Simulation summary

reaction of the HF$_{2}$⁻ anion with Si(OH)$_{3}$–OSiH$_{3}$ (model compound for SiO$_{2}$) that cleaves the Si–O linkage in water, 2 further explicit waters, etchant at 1 mol/L, associative path / ωB97M-V/C-PCM//B3LYP-D4 (remark: this method missed its lab check; the change with temperature is unreliable) / log10(k$_{Eyring}$/s⁻¹) per bond at 80 °C with 1 mol/L etchant: 5.5